First-principles data

Task: estimate the mBEEF result for the (001) surface plane of tetragonal KTlCl4 (potassium thallium chloride) [I41/a] (7.5 Å film).
Answer: ionization potential 8.30 eV

Task: estimate the MVS result for a neutral sulfur-site vacancy (V_S) (site 9 of 9) in a sheet of HfSn4S9Se (30-atom cell).
Answer: ionization potential 5.82 eV

Task: estimate the HISS result for the rutile MgF2(110) surface [P42/mnm] (16.4 Å film).
Answer: ionization potential 11.40 eV

Q: What does PBEsol+D3 give for a (10-10)-oriented slab of Na3Ba3AsSb2 (about 7 Å thick (on the ordered crystal's own axes), with Ca for the outermost Ba)?
A: The ionization potential is 3.09 eV.

Q: What does TPSS give for the monoclinic Al6AsSb5(100) surface [C2] (6.4 Å film)?
A: The ionization potential is 5.11 eV.

Task: estimate the r²SCAN+D4 result for the monoclinic Cd2Zn3SSe4(100) surface [C2] (9.1 Å film).
Answer: ionization potential 5.68 eV

Task: estimate the HSE06 result for a (110) film of Ba2CaTeO6 (about 12 Å thick, with Se for the outermost O).
Answer: ionization potential 5.20 eV

Task: estimate the rev-vdW-DF2 result for the (010) surface plane of monoclinic Ba6PtS5 (barium platinum sulfide) [C2/m] (13.4 Å film).
Answer: ionization potential 4.02 eV

Q: What does rVV10 give for a 2D form of monoclinic SnTeS4 [P2/m] (2 layers)?
A: The ionization potential is 6.25 eV.

Task: estimate the HSE06 result for the tetragonal BaAlSiF(100) surface [P4/nmm] (4.2 Å film).
Answer: ionization potential 3.97 eV

Task: estimate the HISS result for the orthorhombic InSbSe3(100) surface [Pnma] (10.1 Å film).
Answer: ionization potential 6.23 eV

Q: What does HSEsol+SOC give for the (11-20) surface of RbLi2InCl6 [R-3] (9.6 Å film)?
A: The ionization potential is 8.28 eV.

Task: estimate the HISS result for the (110) surface of Li2O [P42/mnm] (12.1 Å film).
Answer: ionization potential 4.53 eV

Q: What does r²SCAN give for the monoclinic Sn3GeSi2(010) surface [Cm] (8.5 Å film, hydrogen-capped)?
A: The ionization potential is 4.66 eV.

Task: estimate the PBEsol result for the (10-10) surface plane of trigonal Sr2MgS3 (strontium magnesium sulfide) [P-3m1] (14.0 Å film).
Answer: ionization potential 4.35 eV

Task: estimate the SOGGA result for the orthorhombic K2MgH3F(100) surface [Immm] (9.9 Å film).
Answer: ionization potential 4.01 eV

Q: What does PBEsol give for a (001)-oriented slab of Ba4PbAt4 (about 11 Å thick (on the ordered crystal's own axes))?
A: The ionization potential is 3.23 eV.

Q: What does HSE06 give for the monoclinic ordered Mg0.5Cd0.5S(010) surface [Cm] (6.1 Å film)?
A: The ionization potential is 6.66 eV.

Q: What does LDA give for the (110) surface plane of orthorhombic Ba2MgBi2 intermetallic [Cmc21] (19.2 Å film)?
A: The ionization potential is 2.49 eV.

Task: estimate the HSE06 result for the monoclinic PbSnSTe(010) surface [Cm] (8.6 Å film).
Answer: ionization potential 4.81 eV

Q: What does HSE06 give for a 2D form of orthorhombic VOCl [Pmmn] (1 layer) (remark: doubtful: this k-mesh is coarse for a metal)?
A: The ionization potential is 7.13 eV.

Task: estimate the PBEsol result for the tetragonal ordered In0.5Al0.5Sb(100) surface [P-4m2] (11.2 Å film).
Answer: ionization potential 4.64 eV

Q: What does HLE17 give for the (11-20) surface of KScSeTe [R3m] (4.1 Å film)?
A: The ionization potential is 6.03 eV.

Task: estimate the HSE12 result for the (001) surface of LaBiO4 [C2/c] (8.3 Å film).
Answer: ionization potential 7.05 eV

Task: estimate the HSE06 result for the orthorhombic In3Ga2As3Sb2(100) surface [Imm2] (6.5 Å film).
Answer: ionization potential 4.90 eV

Q: What does rev-vdW-DF2 give for the orthorhombic ordered Si0.5Ge0.25Sn0.25(100) surface [Ama2] (10.0 Å film, hydrogen-capped)?
A: The ionization potential is 4.63 eV.

Task: estimate the PBEsol result for the (100) surface plane of orthorhombic FrCuO2 (francium copper oxide) [Cmcm] (11.0 Å film).
Answer: ionization potential 3.52 eV

Q: What does HSE06 give for the (010) surface plane of orthorhombic Cs2LiSb (cesium lithium antimonide) [Cmcm] (21.8 Å film)?
A: The ionization potential is 2.67 eV.

Q: What does HSE03 give for the (100) surface of SrZnO2 [Pnma] (5.8 Å film)?
A: The ionization potential is 5.88 eV.

Task: estimate the r²SCAN result for a (010)-oriented slab of SrWO4 (strontium tungsten oxide) (about 12 Å thick (on the ordered crystal's own axes), with Se for the outermost O).
Answer: ionization potential 5.98 eV

Task: estimate the LDA result for a neutral arsenic-site vacancy (V_As) (site 4 of 4) in a sheet of GeAs2 (48-atom cell).
Answer: ionization potential 5.08 eV

Task: estimate the HSE06 result for the (100) surface of CdHgOSe [Pca21] (10.0 Å film).
Answer: ionization potential 5.95 eV